With PBEsol on r2SCAN geometries, we obtain for Na on Al's site in OsAl in Pm-3m (remark: not checked against measurements) a defect formation energy of dissolved Na, chemical potentials fixed by bulk Na and bulk Al of 4.82 eV.
With optB86b-vdW on r2SCAN geometries, we obtain for a cadmium interstitial defect in trimolybdenum silicide in No. 223 (remark: not checked against measurements; it pushes an atom of Si off its site) a dissolution energy of Cd, referenced to bulk Cd of 7.88 eV.